DFT results

When C2 Ge1 Si3 [I-4m2, No. 119] is calculated with GGA-PBEsol, the DOS within ~0.2 eV of EF is 0.197 states/eV per atom.
We ran optB88-vdW on the body-centered cubic W (110) surface (4.5 Å film) and found that its DOS within ~0.2 eV of EF is 1.020 states/eV per atom.
We ran PW91 on Al2 Ti1 [Cmmm, No. 65] and found that its DOS within ~0.2 eV of EF is 0.443 states/eV per atom.
We ran GGA-PBE on a thin (110)-oriented layer of Fe1 V1 (about 10 Å thick, with Co for the outermost V) (remark: doubtful) and found that its DOS within ~0.2 eV of EF is 1.131 states/eV per atom, its spin polarisation near the Fermi level is -15.98 % and its max. atomic spin moment ms is 2.535 μB.
We ran r²SCAN on a thin (010)-oriented layer of Ge1 Ni4 Si1 (about 10 Å thick (on the ordered crystal's own axes), with Sn for the outermost Ge) and found that its DOS within ~0.2 eV of EF is 0.573 states/eV per atom.
When the hexagonal MoP (11-20) surface (9.7 Å film) is calculated with WC, the DOS within ~0.2 eV of EF is 0.899 states/eV per atom.
We ran GGA-PBEsol on the (100) surface of TiTaGe2Si2 [C2] (6.4 Å film) and found that its DOS within ~0.2 eV of EF is 0.552 states/eV per atom.
When a thin (110)-oriented layer of Ni2 Pt1 (about 8 Å thick ({100} on the underlying cubic axes), with Au for the outermost Pt) is calculated with GGA-PBEsol, the DOS within ~0.2 eV of EF is 1.605 states/eV per atom, the spin polarisation near the Fermi level is -72.57 % and the max. atomic spin moment ms is 0.686 μB.
When the (100) surface of rutile VO2 [P42/mnm] (4.6 Å film) is calculated with GGA-PBE, the DOS within ~0.2 eV of EF is 0.405 states/eV per atom, the spin polarisation near the Fermi level is 99.98 % and the max. atomic spin moment ms is 0.796 μB.
We ran GGA-PBE on the Pb2 Rh1 (101) surface [I4/mcm, No. 140] (8.9 Å film) and found that its DOS within ~0.2 eV of EF is 0.614 states/eV per atom.
We ran GGA-PBE on the Cd1 Ni1 Pt2 (010) surface [C2/m, No. 12] (8.3 Å film) and found that its DOS within ~0.2 eV of EF is 1.525 states/eV per atom.
When the Ge2 W1 (001) surface [I4/mmm, No. 139] (4.1 Å film) is calculated with GGA-PBE, the DOS within ~0.2 eV of EF is 1.242 states/eV per atom.
When the C2 Nb1 Zr1 (11-20) surface [R-3m, No. 166] (6.5 Å film) is calculated with GGA-PBE, the DOS within ~0.2 eV of EF is 0.447 states/eV per atom.
We ran LDA on the MoSi2-type Au2Al (001) surface [I4/mmm, No. 139] (8.7 Å film) and found that its DOS within ~0.2 eV of EF is 0.336 states/eV per atom.
When the Mo6 W1 (100) surface [C2/m, No. 12] (9.0 Å film) is calculated with GGA-PBE, the DOS within ~0.2 eV of EF is 0.823 states/eV per atom.
When an ultrathin sheet of S1 Ta1 Te1 [R3m, No. 160] (2 layers) is calculated with PBE+D3(BJ), the DOS within ~0.2 eV of EF is 0.990 states/eV per atom.
When the MoPt2-type VNi2 (001) surface (7.5 Å film) is calculated with GGA-PBE, the DOS within ~0.2 eV of EF is 1.408 states/eV per atom.
We ran BLYP on Ru2 Si3 W1 Zr3 [Amm2, No. 38] and found that its DOS within ~0.2 eV of EF is 0.395 states/eV per atom.
We ran GGA-PBE on the (10-10) surface of HfTa2C3 [P-3m1] (5.5 Å film) and found that its DOS within ~0.2 eV of EF is 0.540 states/eV per atom.
When Cu2 Pt1 [P-3m1, No. 164] is calculated with GGA-PBEsol, the DOS within ~0.2 eV of EF is 0.365 states/eV per atom and the Fermi velocity averaged over the Fermi surface is 8.148 10⁵ m/s.
When the C1 Nb1 V1 (11-20) surface [P3m1, No. 156] (7.5 Å film) is calculated with LDA, the DOS within ~0.2 eV of EF is 0.784 states/eV per atom.
When the Cu3Au-type TiPt3 (111) surface (13.5 Å film) is calculated with GGA-PBE, the DOS within ~0.2 eV of EF is 0.404 states/eV per atom.
We ran r2SCAN+rVV10 on an ultrathin sheet of Nb1 S2 Se2 W1 [Cm, No. 8] (2 layers) and found that its DOS within ~0.2 eV of EF is 0.577 states/eV per atom.
We ran GGA-PBE on the Ag1 Ru1 (11-20) surface [P-6m2, No. 187] (4.0 Å film) and found that its DOS within ~0.2 eV of EF is 1.727 states/eV per atom.